Computed values

NbMoC (P3m1); r2SCAN meta-GGA; net moment 0.00 μB/atom
ordered Sr$_{0.5}$Ca$_{0.5}$HfO$_{3}$ (Pmc2$_{1}$); evGW0 from r²SCAN; least direct gap by evGW0 7.06 eV
ScFe$_{6}$In$_{2}$Sn$_{4}$ (P6/mmm); r2SCAN meta-GGA; density 8.10 g/cm³; cohesive energy 3.91 eV/atom; states at Fermi level 0.469 per eV per atom
ScB$_{2}$C(0 0 1) slab (P4$_{2}$/mbc); the study of adsorption in HSE06 (starting from r²SCAN's structures); adsorption energy of H by HSE06 -1.12 eV; adsorption energy of CO by HSE06 -2.62 eV; adsorption energy of H less that of CO by HSE06 1.50 eV
Li$_{12}$Mg$_{3}$Hf$_{2}$Zr$_{7}$N$_{18}$ (C2/m), neutral N vacancy, nitrogen-rich environment; r2SCAN meta-GGA; defect formation energy 4.09 eV
CuMg$_{2}$AlSe$_{4}$ (I-42m); DFT (PBEsol); density 4.00 g/cm³; energy above competing phases 42 meV/atom
Ge3Ni3Sm (I4/mmm, #139); r2SCAN meta-GGA; energy of formation -0.54 eV/atom
Sc$_{5}$Te$_{4}$Se$_{4}$ (P2/m); r²SCAN+rVV10; energy of formation -1.55 eV/atom